Computed values

At the r2SCAN level, the (001) surface of scheelite SrWO4 (I41/a) shows a surface energy of 0.54 J m⁻².
According to r2SCAN+rVV10, CsNb6P3S6 (P-62m) has a net magnetic moment μ of 0.00 μB per atom.
At the r2SCAN level, Cu2CdSiTe4 (No. 7) shows a volume of 28.1 Å³/atom.
At the HSE06 level, Mg4Se3Br2 (No. 43) shows a calculated electronic band gap of 3.20 eV.